Simulation summary

crystal, symmetry, case, method, result
Cd3MgS2Te2, Pmm2, "+1.6% biaxial strain in the (100) plane, other dimensions held", PET-OMat-S+D3(BJ) (machine-learned potential), energy relative to the unstrained structure 4.769 meV per atom; mean in-plane normal stress in the tension-positive convention 1.593 GPa
ZrTiSSe3, Pm, "+1.5% uniaxial strain along [001], other dimensions held", r2SCAN+rVV10, energy relative to the unstrained structure 1.800 meV per atom; longitudinal stress in uniaxial tension (+) or compression (−) 1.828 GPa
AgInTeS, I2_12_12_1, "ε_[100] = +2%, uniaxial", DFT-r2SCAN, energy relative to the unstrained structure 0.781 meV per atom; longitudinal stress in uniaxial tension (+) or compression (−) 0.457 GPa
Ba3BiO, Pm-3m, "biaxial ε_∥ = -1%, (111) plane", PET-OMat-S (machine-learned potential), energy relative to the unstrained structure 1.430 meV per atom; mean in-plane normal stress in the tension-positive convention -0.688 GPa